DFT results

According to r2SCAN+U with 6 eV on Ni, a (01-12)-oriented surface of PtNiO<sub>3</sub> (R-3, no. 148) (on: cation, u: Ni 6) has an adsorption energy of NH<sub>3</sub> at a cation site of -2.46 eV.
At the r²SCAN level, a (101)-oriented surface of Ga<sub>6</sub>Sr<sub>5</sub>O<sub>14</sub> (P2<sub>1</sub>/c, no. 14) (remark: with the NH3 split) shows an adsorption energy of NH<sub>3</sub> at a cation site of -1.66 eV.
According to r2SCAN+U+rVV10, a (110)-oriented surface of gallium orthovanadate (Cmcm, no. 63) (on: cation) (remark: with the NH3 split) has an adsorption energy of NH<sub>3</sub> at a cation site of -2.42 eV.
At the r²SCAN level, a (001)-oriented surface of HgLiSi<sub>3</sub>B<sub>3</sub>O<sub>12</sub> (P-1, no. 2) (on: cation) shows an adsorption energy of NH<sub>3</sub> at a cation site of -1.40 eV.
At the r2SCAN+U level, the (001) surface of PdTi11O24 (Pmmm) shows an adsorption energy of NH<sub>3</sub> at a cation site of -2.30 eV.
At the r²SCAN level, the (010) surface of Sb2O5 (Pnma) (on: cation) shows an adsorption energy of NH<sub>3</sub> at a cation site of -1.37 eV.
According to r2SCAN+U, a (021)-oriented surface of strontium molybdenum trioxide (C2/m, no. 12) has an adsorption energy of NH<sub>3</sub> at a cation site of -1.29 eV.
According to r2SCAN+U, a (121)-oriented surface of V<sub>2</sub>PtZnO<sub>8</sub> (Pnnm, no. 58) (on: cation) has an adsorption energy of NH<sub>3</sub> at a cation site of -2.86 eV.
At the r2SCAN+U level, a (110)-oriented surface of magnesiochromite (magnesium chromite) (on: cation) shows an adsorption energy of NH<sub>3</sub> at a cation site of -3.15 eV.
At the r²SCAN level, a (100)-oriented surface of mercury(II) chromate (Pnma, no. 62) shows an adsorption energy of NH<sub>3</sub> at a cation site of -0.75 eV.
At the r²SCAN level, a (10-10)-oriented surface of Ti<sub>5</sub>PtSr<sub>6</sub>O<sub>18</sub> (P-3, no. 147) (on: cation) (remark: with the NH3 split) shows an adsorption energy of NH<sub>3</sub> at a cation site of -0.98 eV and a cation-site adsorption energy of H<sub>2</sub>O relative to that of NH<sub>3</sub> of -0.02 eV.
According to r2SCAN+U, a (100)-oriented surface of tungstia (P2<sub>1</sub>3, no. 198) (on: cation) has an adsorption energy of NH<sub>3</sub> at a cation site of -1.58 eV.